| compound | space group | case | method | remark | result |
|---|---|---|---|---|---|
| TiO₂(101) (anatase, clean surface) | - | C atom (bonded to O and 2 C; one of 2 alike) of intact adsorbed acetylacetone (enol), adsorbed at an areal density of 0.86/nm² | HSE06 ΔSCF on r2SCAN+rVV10 geometries | not checked against measurements; less sure, as electrons probably drifted into a level that the hole pulls down | ΔEB(C 1s) relative to C bonded to O and 2 C in the free Hacac molecule, C–O 1.25 Å, C–C 1.43–1.50 Å 0.44 eV |
| hydroxylated wurtzite ZnO(0001) (5.6 bridging OH/nm²) | - | C atom (in C9H17N2Zr; bonded to H, 2 C and Zr; one of 5 alike) of the adsorbed product of the step O-H* + ZrCp(NMe2)3 → O-Zr(C5H5)(NMe2)2* + HNMe2, adsorbed at an areal density of 0.92/nm² | PBEsol ΔSCF on r2SCAN+rVV10 geometries | not checked against measurements; the slab has an unscreened polarization field; the product may have lower forms | carbon 1s core-level binding-energy shift relative to carbon bonded to H, 2 carbon and Zr in gaseous cyclopentadienyltris(dimethylamino)zirconium -2.12 eV |
| bare β-Si3N4(0001) | - | C atom (bonded to H, 2 C and Ru; one of 7 alike) of intact adsorbed RuCp2, coverage 0.67 per nm² | HSE06 ΔSCF on r2SCAN+rVV10 geometries | not checked against measurements; the surface is metastable, as it has a lower form; partly dissociated, with a bond stretched by over 18% | core-level C 1s binding-energy shift (relative to C bonded to H, 2 C and Ru in gaseous RuCp2) 0.81 eV |
| hydroxylated monoclinic HfO2(001), with 7.6 bridging OH per nm² | - | C atom (bonded to O and 2 C, and to O of the surface) of intact adsorbed hexafluoroacetylacetone (enol), coverage 0.95 per nm² | r2SCAN ΔSCF on r2SCAN+rVV10 geometries | not checked against measurements; at best metastable, as a reacted form is lower | change in carbon 1s binding energy from that of carbon bonded to O and 2 C in gaseous hexafluoroacetylacetone at heavy-atom distances of 1.23, 1.43 and 1.54 Å -0.36 eV; initial-state part of the C 1s shift (relative to C bonded to O and 2 C in gaseous Hhfac, 1.23, 1.43 and 1.54 Å from its heavy neighbours) 0.80 eV; final-state (screening) part of the C 1s shift (relative to C bonded to O and 2 C in gaseous Hhfac, 1.23, 1.43 and 1.54 Å from its heavy neighbours) -1.16 eV |
| clean C54-TiSi₂(001) | - | C atom (in C6MoO5; bonded to O and Mo; C-O 1.18 Å, C-Mo 2.02 Å) of reacted Mo(CO)6 (split into C6MoO5 (on Si and Ti) and O (on Si and Ti)), adsorbed at an areal density of 0.64/nm² | RPBE ΔSCF on r2SCAN+rVV10 geometries | not checked against measurements; the thin slab distorts; the surface is metastable, as it has a lower form; other products may be lower | C 1s core-level shift (work function of the adsorbate-free surface added) with respect to C bound to O and Mo in gaseous molybdenum hexacarbonyl -3.29 eV |
| OH/H-terminated Ge(100)-(2×1) (one of each per dimer, all OH on the same side of the dimer row) | - | C atom (in C2H5; bonded to 2 H and C, and to Ge of the surface) of reacted ZnEt2 (split into C2H6OZn (with OH from the slab, on O) and C2H5 (on Ge)), adsorbed at an areal density of 0.78/nm² | HSE06 ΔSCF on r2SCAN+rVV10 geometries | not checked against measurements; other products may be lower | core-level binding-energy shift of C 1s with respect to C bonded to 2 H, C and Zn in ZnEt2 vapor -0.72 eV |
| Si₀.₅Ge₀.₅(100)-(2×1):H with one H per dimer atom | - | C atom (in C4H10AlO; bonded to H, O and 2 C) of the adsorbed product of the step Si-H* + AlMe2(OiPr) → Si-AlMe(OiPr)* + CH4, adsorbed at an areal density of 0.82/nm² | r2SCAN ΔSCF on r2SCAN+rVV10 geometries | not checked against measurements; one random arrangement of the alloy; the product may have lower forms | C 1s BE shift from gas-phase DMAI (reference atom: C bonded to H, O and 2 C) -1.04 eV; initial-state part of the C 1s shift (relative to C bonded to H, O and 2 C in gaseous AlMe2(OiPr)) 0.29 eV; screening (final-state) part of the C 1s binding-energy shift vs. C bonded to H, O and 2 C in gas-phase dimethylaluminum isopropoxide -1.33 eV |
| 4H-SiC | P63mc | B on C's site next to Si on C's site, 4H polytype, charge -1, on the C site with 4 Si at 1.89 Å, atom: C with 4 Si at 1.85 to 1.89 Å, 3.1 Å from the defect | HSE06 ΔSCF on r2SCAN geometries | such values missed their lab check | ΔEB(C 1s) relative to the same site in the perfect lattice -0.56 eV; C 1s core-level binding energy shift relative to the average over C sites in the perfect crystal -0.54 eV |
| α-cristobalite SiO2(101) with 2.4 OSiMe3 and 2.4 OH per nm² | - | C atom (in C5H5F3O2; bonded to 3 H and C) of reacted trifluoroacetylacetone (enol) (turned into C6H8F3O2 (with CH3 from the slab, on Si)), coverage 0.61 per nm² | PBEsol ΔSCF on r2SCAN+rVV10 geometries | not checked against measurements; one of several forms of this termination; other products may be lower | core-level C 1s binding-energy shift (relative to C bonded to 3 H and C in gaseous Htfac) -1.58 eV |
| clean (0001)-oriented α-Al₂O₃ surface | - | C atom (in C5H7O2; bonded to 3 H and C; one of 2 alike) of reacted acetylacetone (enol) (split into C5H7O2 (on Al) and H (on O)), adsorbed at an areal density of 0.73/nm² | HSE06 ΔSCF on r2SCAN+rVV10 geometries | not checked against measurements; other products may be lower | C 1s core-level shift relative to C bonded to 3 H and C in gas-phase Hacac, averaged over 2 such atoms -0.69 eV |
| pristine MgO(100) | - | C atom (in a molecule with no bond to the surface; bonded to 3 C and Ru; one of 2 alike) of intact adsorbed Ru(EtCp)2, adsorbed at an areal density of 0.71/nm² | r2SCAN ΔSCF on r2SCAN+rVV10 geometries | not checked against measurements | core-level C 1s binding-energy shift (relative to C bonded to 3 C and Ru in gaseous Ru(EtCp)2) -0.65 eV; initial-state part of the C 1s shift (relative to C bonded to 3 C and Ru in gaseous Ru(EtCp)2) 0.05 eV; final-state (screening) part of the C 1s shift (relative to C bonded to 3 C and Ru in gaseous Ru(EtCp)2) -0.70 eV |
| Rh(111) (clean surface) | - | C atom (in C2H5; bonded to 2 H and C, and to Rh of the surface; one of 2 alike) of the adsorbed product of the step ZnEt* → Zn* + Et* (earlier: ZnEt2 dissociates at its bond to Et), adsorbed at an areal density of 1.01/nm² | r2SCAN ΔSCF on r2SCAN+rVV10 geometries | not checked against measurements; the product may have lower forms | ΔBE (C 1s, adsorbate-free surface WF added) vs. C bonded to 3 H and C in DEZn gas -2.24 eV; initial-state part of the C 1s shift (relative to C bonded to 3 H and C in gaseous ZnEt2, after adding the adsorbate-free surface's work function) 1.29 eV; final-state (screening) part of the C 1s shift (relative to C bonded to 3 H and C in gaseous ZnEt2, after adding the adsorbate-free surface's work function) -3.53 eV |
| hydrogen-free diamond(100) (2×1) symmetric-dimer surface | - | C atom (in C5H7O2; bonded to O and 2 C, and to C of the surface) of reacted acetylacetone (enol) (split into C5H7O2 (on C) and H (on C)), adsorbed at an areal density of 0.99/nm² | HSE06 ΔSCF on r2SCAN+rVV10 geometries | not checked against measurements; other products may be lower | shift in carbon 1s binding energy from that of carbon bonded to O and 2 C in gaseous acetylacetone at heavy-atom distances of 1.31, 1.38 and 1.49 Å -1.00 eV |
| Ta(110) (clean surface) | - | C atom (in C14H17Ru; bonded to 3 C and Ru; one of 2 alike) of reacted Ru(EtCp)2 (split into C14H17Ru (on Ta) and H (on Ta)), adsorbed at an areal density of 0.81/nm² | RPBE ΔSCF on r2SCAN+rVV10 geometries | not checked against measurements; other products may be lower | core-level C 1s binding-energy shift (relative to C bonded to 3 C and Ru in gaseous Ru(EtCp)2, after adding the adsorbate-free surface's work function) -0.69 eV |
| β-Ga₂O₃ (010) surface without adsorbates | - | C atom (in CH3; bonded to 3 H, and to Ga of the surface) of reacted AlMe3 (split into C2H6Al (on Ga and O) and CH3 (on Ga)), adsorbed at an areal density of 0.73/nm² | HSE06 ΔSCF on r2SCAN+rVV10 geometries | not checked against measurements; the surface is metastable, as it has a lower form; other products may be lower | C 1s CLS (reference: C bonded to 3 H and Al in TMAl gas) -0.21 eV |
| pristine AlN(10-10) | - | C atom (in C6H14N; bonded to 3 H and C; C-C 1.53 Å; one of 2 alike) of the adsorbed product of the step SiH3(NiPr2) → SiH3* + NiPr2*, adsorbed at an areal density of 1.08/nm² | HSE06 ΔSCF on r2SCAN+rVV10 geometries | not checked against measurements; the product may have lower forms | BE(C 1s) − BE(C 1s, C bonded to 3 H and C in SiH₃(NiPr₂) gas) -0.30 eV |
| nitrided SiO₂ film on the polar 4H-SiC surfaces | - | C atom (bonded to 4 Si at 1.81 to 1.90 Å; 2.6 Å from the defect's centre; 4.0 Å into the 4H-SiC from the interface at the Si face (0001) of 4H-SiC) at interstitial H (charge +1; 2.0 Å into the 4H-SiC from the interface at the Si face (0001) of 4H-SiC) in a stack | HSE06 ΔSCF | atoms' shifts narrowly missed their lab check; one small model of the interface | C 1s binding energy shift with respect to the same atom without the defect 0.72 eV |
| W(110) (clean surface) | - | C atom (bonded to H and 2 C, and to 2 W of the surface; one of 3 alike) of intact adsorbed (benzene)(1,3-cyclohexadiene)ruthenium, adsorbed at an areal density of 0.88/nm² | PBEsol ΔSCF on r2SCAN+rVV10 geometries | not checked against measurements; partly dissociated, with a bond stretched by over 18% | core-level C 1s binding-energy shift (relative to C bonded to H, 2 C and Ru in gaseous Ru(C6H6)(chd), a weighted mean over 8 such atoms, after adding the adsorbate-free surface's work function) -0.50 eV |
| Ru(0001), with a quarter layer of O in hcp hollows (2×2) | - | C atom (in C2H5Zn; bonded to 3 H and C) of reacted ZnEt2 (split into C2H5Zn (on Ru) and C2H5 (on Ru)), coverage 0.57 per nm² | RPBE ΔSCF on r2SCAN+rVV10 geometries | not checked against measurements; other products may be lower | ΔBE (C 1s, adsorbate-free surface WF added) vs. C bonded to 3 H and C in DEZn gas -1.20 eV |
| OH/H-terminated Si(100)-(2×1) (one of each per dimer, all OH on the same side of the dimer row) | - | C atom (in C12H31MoN4; bonded to 3 H and C; one of 6 alike) of reacted Mo(NtBu)2(NMe2)2 (turned into C12H31MoN4 (with H from the slab, on O)), adsorbed at an areal density of 0.42/nm² | r2SCAN ΔSCF on r2SCAN+rVV10 geometries | not checked against measurements; the surface is metastable, as it has a lower form; other products may be lower | core-level C 1s binding-energy shift (relative to C bonded to 3 H and C in gaseous Mo(NtBu)2(NMe2)2) -0.24 eV; initial-state part of the C 1s shift (relative to C bonded to 3 H and C in gaseous Mo(NtBu)2(NMe2)2) 0.50 eV; final-state (screening) part of the C 1s shift (relative to C bonded to 3 H and C in gaseous Mo(NtBu)2(NMe2)2) -0.74 eV |
| bare Cu(111) | - | C atom (in C2H6Al; bonded to 3 H and Al; one of 2 alike) of the adsorbed product of the step AlHMe2 → AlMe2* + H*, coverage 1.14 per nm² | r2SCAN ΔSCF on r2SCAN+rVV10 geometries | not checked against measurements; the product may have lower forms | core-level C 1s binding-energy shift (relative to C bonded to 3 H and Al in gaseous AlHMe2, after adding the adsorbate-free surface's work function) -1.80 eV; initial-state part of the C 1s shift (relative to C bonded to 3 H and Al in gaseous AlHMe2, after adding the adsorbate-free surface's work function) 0.42 eV; final-state (screening) part of the C 1s shift (relative to C bonded to 3 H and Al in gaseous AlHMe2, after adding the adsorbate-free surface's work function) -2.22 eV |
| Co(0001) (clean surface) | - | C atom (in C6H18N3Ti; bonded to 3 H and N; one of 6 alike) of the adsorbed product of the step Ti(NMe2)4 → Ti(NMe2)3* + NMe2*, adsorbed at an areal density of 1.19/nm² | PBEsol ΔSCF on r2SCAN+rVV10 geometries | not checked against measurements; the product may have lower forms; the hole is probably overscreened in this small cell; a charge-transfer final state, so the main line may lie higher | core-level C 1s binding-energy shift (relative to C bonded to 3 H and N in gaseous Ti(NMe2)4, a mean over 8 such atoms, after adding the adsorbate-free surface's work function) 0.27 eV |
| bare monoclinic ZrO2(-111) | - | C atom (in CF; bonded to F, and to O and Zr of the surface) of reacted CF2 (split into CF (on O and Zr) and F (on Zr)), coverage 0.75 per nm² | HSE06 ΔSCF on r2SCAN+rVV10 geometries | not checked against measurements; other products may be lower; less sure, as electrons probably drifted into a level that the hole pulls down | carbon 1s core-electron binding energy shift (ΔCEBE) from C bonded to 2 F in gaseous CF₂ -4.74 eV |
| Ir(111), with a quarter layer of O in fcc hollows (2×2) | - | C atom (bonded to 3 H and N; C-N 1.35 Å; one of 2 alike) of intact adsorbed ZrCp(NMe2)3, coverage 0.98 per nm² | RPBE ΔSCF on r2SCAN+rVV10 geometries | not checked against measurements | C 1s XPS chemical shift vs. C bonded to 3 H and N in gas-phase CpZr[N(CH3)2]3 (adsorbate-free surface work function added) -0.56 eV |